Calculated properties

We ran DFT-PBEsol on trigonal C3Si2Ta(11-20) surface (P3m1) (8.5 Å slab) and found that its N(E) within ~0.2 eV of E_F is 0.392 states/eV per atom.

We ran DFT-HSE06 on monoclinic MgO4Zn3(010) surface (P21/m) (7.5 Å slab) and found that its ionisation energy is 5.60 eV.

When Cd on the Ti site in rhombohedral BaO3Ti (substituted fraction x = 1/7) is calculated with DFT-r2SCAN, the unit cell dimension a is 5.744 Å, the length of lattice vector c is 7.056 Å, the avg. dopant–NN distance (3 neighbors) is 2.238 Å and the change in average atomic volume is 3.430 %.

When a (001)-oriented film of MoNb2Ti4 (thickness ≈ 12 Å, indexed as {11-20} in the underlying hexagonal cell) is calculated with DFT-r2SCAN, the WF is 3.91 eV.